DFT results

harmonic transition-state theory on r²SCAN+rVV10//rev-vdW-DF2 predicts that CH3CCHCCH2* → CH2CCHCCH2* + H*, Al/Cu-terminated η2-CuAl(001), axes b < c < a (remark: the same calculation in rev-vdW-DF2 missed its lab check on barriers) has a base-10 logarithm of the forward reaction rate constant in s⁻¹ at 200 °C of -0.6, a base-10 logarithm of the forward reaction rate constant in s⁻¹ at 300 °C of 1.6, a base-10 logarithm of the forward reaction rate constant in s⁻¹ at 400 °C of 3.2 and a log10 k_b (s⁻¹ per site, unit coverages) at 300 °C of 5.8.

harmonic transition-state theory on r²SCAN+rVV10//rev-vdW-DF2 predicts that the reaction Ru(Me-amd)2(CO)2* → Ru(Me-amd)(CO)2* + Me-amd* on Ru(0001) (Me-amd: N,N'-dimethylacetamidinate) (remark: the same calculation in rev-vdW-DF2 missed its lab check on barriers; DFT didn't follow the whole path) has a base-10 logarithm of the forward reaction rate constant in s⁻¹ at 200 °C of 9.6, a base-10 logarithm of the forward reaction rate constant in s⁻¹ at 300 °C of 10.4 and a base-10 logarithm of the forward reaction rate constant in s⁻¹ at 400 °C of 10.9.

harmonic transition-state theory on r²SCAN+rVV10//rev-vdW-DF2 predicts that the reaction Ni(iPr-dad)2* + O* → Ni(CH3CH(CH3)NCHCHNC(CH3)CH3)(iPr-dad)* + OH* on Ni(111) (iPr-dad: 1,4-diisopropyl-1,4-diazabutadiene) (remark: the same calculation in rev-vdW-DF2 missed its lab check on barriers; its magnetic state may differ from rev-vdW-DF2's) has a log10 of the forward rate constant in s⁻¹ at 200 °C, per site at unit coverages of 4.2, a log10 of the forward rate constant in s⁻¹ at 300 °C, per site at unit coverages of 5.7 and a log10 of the forward rate constant in s⁻¹ at 400 °C, per site at unit coverages of 6.7.

harmonic transition-state theory on r²SCAN+rVV10//rev-vdW-DF2 gives the reaction Mo(NH2)Cp2* → Mo(NH2)(Cp)* + (Cp)* on Mo/N-terminated β-Mo2N(001) (remark: the same calculation in rev-vdW-DF2 missed its lab check on barriers; an adsorbate's ring lies on the surface, and has nearly left its metal) a base-10 logarithm of the forward reaction rate constant in s⁻¹ at 200 °C of 4.9, a base-10 logarithm of the forward reaction rate constant in s⁻¹ at 300 °C of 6.3 and a base-10 logarithm of the forward reaction rate constant in s⁻¹ at 400 °C of 7.3.

harmonic transition-state theory on optB88-vdW//rev-vdW-DF2 gives the reaction Rh(Me-amd)(CO)2* → Rh(CH3NC(CH3)NCH2)(CO)2* + H* on Rh(111) (Me-amd: N,N'-dimethylacetamidinate) (remark: the same calculation in rev-vdW-DF2 missed its lab check on barriers; a ligand is bound by another atom than usual) a base-10 logarithm of the forward reaction rate constant in s⁻¹ at 200 °C of 7.8, a base-10 logarithm of the forward reaction rate constant in s⁻¹ at 300 °C of 8.9 and a base-10 logarithm of the forward reaction rate constant in s⁻¹ at 400 °C of 9.7.

harmonic transition-state theory on rev-vdW-DF2 gives Si2H6* dissociation to SiH3SiH2* + H* over F-precovered (15.4 nm⁻²), Si-terminated C54-TiSi2(111) (simulation cell of 1.36 nm² in the surface plane) (remark: this method missed its lab check on clean surfaces' barriers; the surface itself rearranges; the layer rearranges into a lower form than its reference; it may split as it lands; the layer has a lower arrangement that the search missed; counts from the reactant's rearranged layer; the top may be too high, as its layer is in a higher form than the reactant's; may include a further rebuilding of the surface) a base-10 logarithm of the forward reaction rate constant in s⁻¹ at 200 °C of -5.3, a base-10 logarithm of the forward reaction rate constant in s⁻¹ at 300 °C of -2.4 and a base-10 logarithm of the forward reaction rate constant in s⁻¹ at 400 °C of -0.4.

harmonic transition-state theory on r²SCAN+rVV10//rev-vdW-DF2 gives the reaction SiCl3OC(CH3)(CHC(CH3)(O))* → SiCl2OC(CH3)(CHC(CH3)(O))* + Cl* on Sc/Si-terminated ScSi(010) (axes c < a < b) (remark: the same calculation in rev-vdW-DF2 missed its lab check on barriers; a lower, chelated state may have been missed; it probably has a faster way to split) a base-10 logarithm of the forward reaction rate constant in s⁻¹ at 200 °C of 10.7, a base-10 logarithm of the forward reaction rate constant in s⁻¹ at 300 °C of 11.1 and a base-10 logarithm of the forward reaction rate constant in s⁻¹ at 400 °C of 11.4.

harmonic transition-state theory on rev-vdW-DF2 predicts that bond scission in adsorbed CH3CH(CH2)NC(CH2)NCH(CH3)CH3 yielding CH3CH(CH3)NC(CH2)NCH(CH2)CH2* + H* on the Ni/Si termination of NiSi(010) (Miller indices for b < a < c) (remark: this method missed its lab check on barriers; the surface itself rearranges) has a base-10 logarithm of the forward reaction rate constant in s⁻¹ at 200 °C of 2.8, a base-10 logarithm of the forward reaction rate constant in s⁻¹ at 300 °C of 4.5 and a base-10 logarithm of the forward reaction rate constant in s⁻¹ at 400 °C of 5.7.

harmonic transition-state theory on optB88-vdW//rev-vdW-DF2 gives IrCl(CO)3(a) → Ir(CO)3(a) + Cl(a) on the Ir(111) surface with a preadsorbed silicon density of 7.8 atoms/nm² (simulation cell of 1.03 nm² in the surface plane) (remark: the same calculation in rev-vdW-DF2 missed its lab check on clean surfaces' barriers; a bond is so stretched that an adsorbate may be little more than its pieces; it may split as it lands; the surface itself rearranges; may be too fast, as any rise to the separated fragments isn't counted) a base-10 logarithm of the forward reaction rate constant in s⁻¹ at 200 °C of 12.5, a base-10 logarithm of the forward reaction rate constant in s⁻¹ at 300 °C of 12.5 and a base-10 logarithm of the forward reaction rate constant in s⁻¹ at 400 °C of 12.5.

harmonic transition-state theory on rev-vdW-DF2 gives the reaction Mo(CH2CHCH2)Cp(CO)2* → Mo(CH2CHCH2)(CO)2* + (Cp)* on Mo(110) precovered with 11.4 O per nm² (simulation cell of 1.75 nm² in the surface plane) (remark: this method missed its lab check on clean surfaces' barriers; the layer rearranges into a higher form than its reference, and a lower one may exist; the layer has a lower arrangement that the search missed; a lower path may have been missed; only an estimate, as no saddle converged; may be too fast, as any rise to the separated fragments isn't counted; DFT didn't follow the whole path) a base-10 logarithm of the forward reaction rate constant in s⁻¹ at 200 °C of -18.4, a base-10 logarithm of the forward reaction rate constant in s⁻¹ at 300 °C of -12.4 and a base-10 logarithm of the forward reaction rate constant in s⁻¹ at 400 °C of -8.1.

harmonic transition-state theory on optB88-vdW//rev-vdW-DF2 gives the reaction Mo(N(CH3)2)2* → Mo(CH3NCH2)(N(CH3)2)* + H* on Mo/Si-terminated tetragonal MoSi2(110) (remark: the same calculation in rev-vdW-DF2 missed its lab check on barriers; the barrier may be too low, as DFT didn't follow the whole path) a base-10 logarithm of the forward reaction rate constant in s⁻¹ at 200 °C of 6.3, a base-10 logarithm of the forward reaction rate constant in s⁻¹ at 300 °C of 7.4, a base-10 logarithm of the forward reaction rate constant in s⁻¹ at 400 °C of 8.2 and a log10 k_b (s⁻¹ per site, unit coverages) at 300 °C of 6.9.

harmonic transition-state theory on r²SCAN+rVV10//rev-vdW-DF2 predicts that the surface reaction C2H5(a) → C2H4(a) + H(a) on the Si termination of HfSi(210) (unit cell axes b < c < a) (remark: the same calculation in rev-vdW-DF2 missed its lab check on barriers) has a base-10 logarithm of the forward reaction rate constant in s⁻¹ at 200 °C of 9.3, a base-10 logarithm of the forward reaction rate constant in s⁻¹ at 300 °C of 10.0, a base-10 logarithm of the forward reaction rate constant in s⁻¹ at 400 °C of 10.5 and a log10 k_b (s⁻¹ per site, unit coverages) at 300 °C of 10.0.

harmonic transition-state theory on rev-vdW-DF2 gives the reaction Cu(P(CH3)3)(acac)* → Cu(acac)* + P(CH3)3* on Al-terminated θ-CuAl2(001) precovered with 2.7 CH3CH(CH2)CH3 per nm² (1.83 nm² cell, acac: acetylacetonate) (remark: this method missed its lab check on clean surfaces' barriers; the surface itself rearranges; a bond is so stretched that an adsorbate may be little more than its pieces; the layer rearranges into a higher form than its reference, and a lower one may exist; an adsorbed state may be short-lived; it may split as it lands; the saddle has no imaginary mode on a rigid slab; the search may have missed a lower arrangement of the layer; may be too fast, as any rise to the separated fragments isn't counted; further bonds break past the saddle) a base-10 logarithm of the forward reaction rate constant in s⁻¹ at 200 °C of 2.5, a base-10 logarithm of the forward reaction rate constant in s⁻¹ at 300 °C of 4.2 and a base-10 logarithm of the forward reaction rate constant in s⁻¹ at 400 °C of 5.4.

harmonic transition-state theory on RPBE//rev-vdW-DF2 gives the reaction SiH4* → SiH3* + H* on Si-terminated CoSi2(111) precovered with 9.9 Cl per nm² (1.12 nm² cell) (remark: the surface itself rearranges; the layer has a lower arrangement that the search missed; the layer rearranges into a higher form than its reference, and a lower one may exist; may include a further rebuilding of the surface) a base-10 logarithm of the forward reaction rate constant in s⁻¹ at 200 °C of -10.9, a base-10 logarithm of the forward reaction rate constant in s⁻¹ at 300 °C of -7.2 and a base-10 logarithm of the forward reaction rate constant in s⁻¹ at 400 °C of -4.6.

harmonic transition-state theory on r²SCAN+rVV10//rev-vdW-DF2 predicts that bond scission in MoCl3* yielding MoCl2* + Cl* on Si-terminated Mo3Si(110) after adsorption of an additional 17.7 Si atoms nm⁻² (simulation cell of 1.35 nm² in the surface plane) (remark: the same calculation in rev-vdW-DF2 missed its lab check on clean surfaces' barriers; the surface itself rearranges; an adsorbed state may be short-lived; the search may have missed a lower arrangement of the layer) has a base-10 logarithm of the forward reaction rate constant in s⁻¹ at 200 °C of 9.8, a base-10 logarithm of the forward reaction rate constant in s⁻¹ at 300 °C of 10.2, a base-10 logarithm of the forward reaction rate constant in s⁻¹ at 400 °C of 10.6 and a log10 k_b (s⁻¹ per site, unit coverages) at 300 °C of 4.6.

harmonic transition-state theory on rev-vdW-DF2 predicts that iPr-amd ligand loss from adsorbed Al(iPr-amd)(CH3)2, giving Al(CH3)2* + iPr-amd* on Al-terminated NiAl(100) (iPr-amd: N,N'-diisopropylacetamidinate) (remark: this method missed its lab check on barriers) has a base-10 logarithm of the forward reaction rate constant in s⁻¹ at 200 °C of 7.4, a base-10 logarithm of the forward reaction rate constant in s⁻¹ at 300 °C of 8.5, a base-10 logarithm of the forward reaction rate constant in s⁻¹ at 400 °C of 9.2, a log10 k_b (s⁻¹ per site, unit coverages) at 300 °C of 2.2 and a log10 of the reaction probability per gas-surface collision at 300 °C of 0.0.

harmonic transition-state theory on optB88-vdW//rev-vdW-DF2 gives SiBr(CH3)2* → Si(CH3)2* + Br* on W(110) (remark: the same calculation in rev-vdW-DF2 missed its lab check on barriers) a base-10 logarithm of the forward reaction rate constant in s⁻¹ at 200 °C of 11.4, a base-10 logarithm of the forward reaction rate constant in s⁻¹ at 300 °C of 11.5, a base-10 logarithm of the forward reaction rate constant in s⁻¹ at 400 °C of 11.6 and a log10 k_b (s⁻¹ per site, unit coverages) at 300 °C of -11.8.

harmonic transition-state theory on optB88-vdW//rev-vdW-DF2 predicts that CCCHCC* → CCHCC* + C* on Al/Ru-terminated RuAl(110) (remark: the same calculation in rev-vdW-DF2 missed its lab check on barriers) has a base-10 logarithm of the forward reaction rate constant in s⁻¹ at 200 °C of -3.6, a base-10 logarithm of the forward reaction rate constant in s⁻¹ at 300 °C of -0.6, a base-10 logarithm of the forward reaction rate constant in s⁻¹ at 400 °C of 1.4 and a log10 k_b (s⁻¹ per site, unit coverages) at 300 °C of -3.8.

harmonic transition-state theory on r²SCAN+rVV10//rev-vdW-DF2 gives dissociation of Al(Me-amd)(CH3)* into Al(CH3)* and Me-amd* on Ni2Al3(10-11) with Al termination (Me-amd: N,N'-dimethylacetamidinate) (remark: the same calculation in rev-vdW-DF2 missed its lab check on barriers) a base-10 logarithm of the forward reaction rate constant in s⁻¹ at 200 °C of 4.2, a base-10 logarithm of the forward reaction rate constant in s⁻¹ at 300 °C of 5.9, a base-10 logarithm of the forward reaction rate constant in s⁻¹ at 400 °C of 7.1 and a log10 k_b (s⁻¹ per site, unit coverages) at 300 °C of 3.9.

harmonic transition-state theory on r²SCAN+rVV10//rev-vdW-DF2 predicts that the elementary step SiCl2F* → SiClF* + Cl* at the Si/Ti-terminated (0001) surface of Ti5Si3 (remark: the same calculation in rev-vdW-DF2 missed its lab check on barriers; run without spin, with rev-vdW-DF2's change with spin added; the program warned about an electronic state) has a base-10 logarithm of the forward reaction rate constant in s⁻¹ at 200 °C of 4.0, a base-10 logarithm of the forward reaction rate constant in s⁻¹ at 300 °C of 5.5, a base-10 logarithm of the forward reaction rate constant in s⁻¹ at 400 °C of 6.6 and a log10 k_b (s⁻¹ per site, unit coverages) at 300 °C of -6.0.

harmonic transition-state theory on RPBE//rev-vdW-DF2 predicts that the elementary step MoI4* + SiI3* → MoI3* + SiI4* on Si-terminated Mo5Si3(110) (remark: close to its periodic image, so may depend on the cell's size; the saddle is only one stage's, and another may be higher; a much lower path may exist; DFT didn't follow the whole path) has a log10 of the forward rate constant in s⁻¹ at 200 °C, per site at unit coverages of -2.6, a log10 of the forward rate constant in s⁻¹ at 300 °C, per site at unit coverages of 0.1 and a log10 of the forward rate constant in s⁻¹ at 400 °C, per site at unit coverages of 2.1.

harmonic transition-state theory on RPBE//rev-vdW-DF2 predicts that the SiH2Cl2* → SiH2Cl* + Cl* step on a CoSi(100) slab with Co/Si termination and 2.6 acac per nm² already adsorbed (1.56 nm² cell, acac: acetylacetonate) (remark: it may split as it lands; the barrier may be too low, as DFT didn't follow the whole path; the reactant is unbound in this method, so this means little) has a base-10 logarithm of the forward reaction rate constant in s⁻¹ at 200 °C of -4.2, a base-10 logarithm of the forward reaction rate constant in s⁻¹ at 300 °C of -1.5 and a base-10 logarithm of the forward reaction rate constant in s⁻¹ at 400 °C of 0.4.

harmonic transition-state theory on r²SCAN+rVV10//rev-vdW-DF2 predicts that the reaction Pt(CH3)2(CO)2* → Pt(CH3)2(CO)* + CO* on Si-terminated PtSi(011) (axes b < a < c) precovered with 5.7 I per nm² (simulation cell of 1.58 nm² in the surface plane) (remark: the same calculation in rev-vdW-DF2 missed its lab check on clean surfaces' barriers; the surface itself rearranges; the barrier may be too high, as the path starts above the reactants' lowest state; no saddle was found on the path; may be too fast, as any rise to the separated fragments isn't counted) has a base-10 logarithm of the forward reaction rate constant in s⁻¹ at 200 °C of 4.3, a base-10 logarithm of the forward reaction rate constant in s⁻¹ at 300 °C of 6.2 and a base-10 logarithm of the forward reaction rate constant in s⁻¹ at 400 °C of 7.5.

harmonic transition-state theory on r²SCAN+rVV10//rev-vdW-DF2 predicts that bond scission in Ta(CH3)3Cl2* yielding Ta(CH3)3Cl* + Cl* on Al-terminated Al3Ta(110) after adsorption of an additional 17.2 Al atoms nm⁻² (simulation cell of 1.4 nm² in the surface plane) (remark: the same calculation in rev-vdW-DF2 missed its lab check on clean surfaces' barriers; may be too fast, as any rise to the separated fragments isn't counted) has a base-10 logarithm of the forward reaction rate constant in s⁻¹ at 200 °C of 8.8, a base-10 logarithm of the forward reaction rate constant in s⁻¹ at 300 °C of 9.4, a base-10 logarithm of the forward reaction rate constant in s⁻¹ at 400 °C of 9.9 and a log10 of the reaction probability per gas-surface collision at 300 °C of -4.0.